Simulation summary

| formula | symmetry | system | theory | hole effective mass (harmonic mean over directions) [m₀] |
|---|---|---|---|---|
| Al5GaTe2Se4 | - | free-standing 2D crystal | DFT (PBEsol) | 0.251 |
| ordered Sn0.5Si0.25Ge0.25O2 | Immm, #71 | - | DFT (PBEsol) | 1.322 |